DFT results

Calculations on the (01-18) surface of CuPt-ordered In<sub>2</sub>SbAs with r2SCAN+rVV10 yield a surface energy of 0.58 J/m2.

Calculations on TiRe<sub>3</sub> in P4/mmm with r2SCAN meta-GGA yield a formation energy of -0.25 eV/atom.

With derived from a search for surface states (r2SCAN), we obtain for zinc metavanadate in C2/m (remark: may differ on a face or cut of like energy) a share of the crystal's semilocal gap that the face keeps of 97 %.

Calculations on LiScCr2O8 in C2/m (species: O2) with r2SCAN+U yield an energy to give off O2 of 0.81 eV per molecule and a mass that the first step gives off as O2 of 8.5 %.

With r2SCAN meta-GGA, we obtain for the (0 1 0) surface of AgZnInS<sub>3</sub> in Cm an ionization energy of 6.05 eV.

Calculations on the (3 1 0) surface of Mg<sub>2</sub>Al<sub>7</sub> in C2/m with r2SCAN meta-GGA yield a surface energy of 0.80 J/m2.

Calculations on La3GeCl3 in I4132 with r2SCAN+rVV10 yield a shear modulus of 18 GPa and a Young's modulus of 47 GPa.

With r2SCAN+rVV10, we obtain for β-NaFeO2-type lithium thioindate a shear modulus of 17 GPa and a Young's modulus of 46 GPa.

With r2SCAN meta-GGA, we obtain for the (1 1 0) surface of Mg<sub>2</sub>Si<sub>5</sub>N<sub>8</sub> in Pmn2<sub>1</sub> a surface energy of 1.85 J/m2.

With HSE06 hybrid DFT, we obtain for MoTe<sub>2</sub>O<sub>7</sub> in P2<sub>1</sub>/c a computed least direct gap of 4.22 eV, a computed band gap with spin-orbit coupling of 4.16 eV, a density of 4.89 g/cm³ and an energy above competing phases of -4 meV/atom.

Calculations on BaSnSb<sub>2</sub> in P4/nmm with r2SCAN meta-GGA yield a density of 5.79 g/cm³, an energy above competing phases of 220 meV/atom, a cohesive energy of 3.05 eV/atom and a states at Fermi level of 0.39 per eV per atom.

With r2SCAN+rVV10, we obtain for the (1 0 0) surface of lithium lead iodide in P2<sub>1</sub>/m a surface energy of 0.18 J/m2.